We ran PBE0-D3(BJ)//ωB97X-D3(BJ) on the gas-phase oxidative addition IrCp + H2O → IrHCp(OH) (remark: the same calculation in ωB97M-V missed its lab check on transition metals' reaction enthalpies; strong spin-orbit coupling is left out) and found that its 298 K reaction enthalpy is -267.7 kJ mol⁻¹.
We ran PW6B95-D3(BJ)//ωB97X-D3(BJ) on the gas-phase protolysis Ru(Me-amd)2(CO)2 + H2O2 → Ru(Me-amd)(OOH)(CO)2 + HMe-amd (HMe-amd: N,N'-dimethylacetamidine, Me-amd: N,N'-dimethylacetamidinate) (remark: the same calculation in ωB97M-V missed its lab check on transition metals' reaction enthalpies) and found that its 298 K reaction enthalpy is 61.8 kJ mol⁻¹.